Calculations on scheelite-type LuVO4 (I41/a) (uniaxial strain ∥ [110]: +3%) with MS1 yield a strong-absorption onset (α = 10 μm⁻¹) of 3.396 eV, a reflectance at 589 nm of 18.62 %, an index of refraction at 589 nm of 2.518, an extinction coefficient k at 589 nm of 0.000, an index of refraction at 193 nm of 2.086 and an extinction coefficient k at 193 nm of 1.235.

Calculations on Cs2AgRhCl6 (Fm-3m) with M05 yield a strong-absorption onset (α = 10 μm⁻¹) of 4.404 eV, a reflectance at 589 nm of 11.83 %, an index of refraction at 589 nm of 2.049, an extinction coefficient k at 589 nm of 0.000, an index of refraction at 193 nm of 1.508 and an extinction coefficient k at 193 nm of 0.420.

With evGW0@r²SCAN, we obtain for MgAl2SnO6 (P-3m1) a strong-absorption onset (α = 10 μm⁻¹) of 7.367 eV, a reflectance at 589 nm of 6.679 %, an index of refraction at 589 nm of 1.697, an extinction coefficient k at 589 nm of 0.000, an index of refraction at 193 nm of 1.818 and an extinction coefficient k at 193 nm of 0.093.

With M06-2X, we obtain for Zr2PtS6 (P-31m) (+2% (0001) biaxial strain, out-of-plane dimension fixed) a strong-absorption onset (α = 10 μm⁻¹) of 4.654 eV, a reflectance at 589 nm of 19.70 %, an index of refraction at 589 nm of 2.596, an extinction coefficient k at 589 nm of 0.000, an index of refraction at 193 nm of 2.293 and an extinction coefficient k at 193 nm of 1.466.

Calculations on Pb2HfTiO6 (P4/mmm) with DD-RSH-CAM yield a strong-absorption onset (α = 10 μm⁻¹) of 4.652 eV, a reflectance at 589 nm of 17.59 %, an index of refraction at 589 nm of 2.445, an extinction coefficient k at 589 nm of 0.000, an index of refraction at 193 nm of 2.871 and an extinction coefficient k at 193 nm of 1.266.

With TM, we obtain for Cs2TlCl5 (I4mm) a strong-absorption onset (α = 10 μm⁻¹) of 3.028 eV, a reflectance at 589 nm of 10.46 %, an index of refraction at 589 nm of 1.956, an extinction coefficient k at 589 nm of 0.000, an index of refraction at 193 nm of 2.093 and an extinction coefficient k at 193 nm of 0.159.

Calculations on Y2SiCrO8 (I-4) (at p = 2 GPa) with revPBE0 yield a strong-absorption onset (α = 10 μm⁻¹) of 2.931 eV, a reflectance at 589 nm of 15.54 %, an index of refraction at 589 nm of 2.301, an extinction coefficient k at 589 nm of 0.000, an index of refraction at 193 nm of 1.762 and an extinction coefficient k at 193 nm of 0.571.

With rev-vdW-DF2, we obtain for Bi4Ge3O12 (I4/mmm) a strong-absorption onset (α = 10 μm⁻¹) of 3.478 eV, a reflectance at 589 nm of 22.36 %, an index of refraction at 589 nm of 2.794, an extinction coefficient k at 589 nm of 0.041, an index of refraction at 193 nm of 2.414 and an extinction coefficient k at 193 nm of 1.934. Experiment gives Bi4Ge3O12 (I-43d) a refractive index of 2.15 (undoped).

Calculations on PbSe (I4/mmm) with HSE12 yield a strong-absorption onset (α = 10 μm⁻¹) of 2.108 eV, a reflectance at 589 nm of 41.27 %, an index of refraction at 589 nm of 4.543, an extinction coefficient k at 589 nm of 0.462, an index of refraction at 193 nm of 0.821 and an extinction coefficient k at 193 nm of 1.609. Experiment gives PbSe (Fm-3m) a refractive index of 4.59 (298 K, wavelengths above 3 um).

Calculations on TlVBr6 (F-43m) with HSEsol yield a strong-absorption onset (α = 10 μm⁻¹) of 1.721 eV, a reflectance at 589 nm of 50.25 %, an index of refraction at 589 nm of 2.724, an extinction coefficient k at 589 nm of 2.835, an index of refraction at 193 nm of 1.441 and an extinction coefficient k at 193 nm of 1.383.

With TASK, we obtain for SnPbMg2Se2Te2 (P3m1) (-3% (0001) biaxial strain, out-of-plane dimension fixed) a strong-absorption onset (α = 10 μm⁻¹) of 2.982 eV, a reflectance at 589 nm of 23.06 %, an index of refraction at 589 nm of 2.847, an extinction coefficient k at 589 nm of 0.000, an index of refraction at 193 nm of 1.111 and an extinction coefficient k at 193 nm of 1.736.

Calculations on Ba2SH2 (I4/mmm) (lattice fixed to that of Ra2SH2) with DFT-r2SCAN yield a strong-absorption onset (α = 10 μm⁻¹) of 3.525 eV, a reflectance at 589 nm of 14.62 %, an index of refraction at 589 nm of 2.238, an extinction coefficient k at 589 nm of 0.000, an index of refraction at 193 nm of 1.603 and an extinction coefficient k at 193 nm of 1.506.

Calculations on SrMgO4 (C2) ((100) in-plane biaxial strain of +0.5%) with RS-DDH yield a strong-absorption onset (α = 10 μm⁻¹) of 6.626 eV, a reflectance at 589 nm of 6.430 %, an index of refraction at 589 nm of 1.679, an extinction coefficient k at 589 nm of 0.000, an index of refraction at 193 nm of 2.048 and an extinction coefficient k at 193 nm of 0.008.

Calculations on NaF5 (I41/amd) (at p = 10 GPa) with DFT-r2SCAN yield a strong-absorption onset (α = 10 μm⁻¹) of 1.229 eV, a reflectance at 589 nm of 78.46 %, an index of refraction at 589 nm of 0.754, an extinction coefficient k at 589 nm of 3.305, an index of refraction at 193 nm of 0.610 and an extinction coefficient k at 193 nm of 0.150.

Calculations on BiF3 (P63/mmc) with DFT-r2SCAN yield a strong-absorption onset (α = 10 μm⁻¹) of 5.886 eV, a reflectance at 589 nm of 10.19 %, an index of refraction at 589 nm of 1.938, an extinction coefficient k at 589 nm of 0.000, an index of refraction at 193 nm of 2.797 and an extinction coefficient k at 193 nm of 0.965. Experiment gives BiF3 (cubic, Fm-3m) a refractive index of 1.74 (at 589 nm).

With DFT-r2SCAN, we obtain for KCN (Cc) (at p = 2 GPa) a strong-absorption onset (α = 10 μm⁻¹) of 6.516 eV, a reflectance at 589 nm of 4.812 %, an index of refraction at 589 nm of 1.562, an extinction coefficient k at 589 nm of 0.000, an index of refraction at 193 nm of 1.923 and an extinction coefficient k at 193 nm of 0.128. Measurements on KCN (Fm-3m) at ambient pressure find a refractive index of 1.41 (single crystal, at 589 nm, 298 K).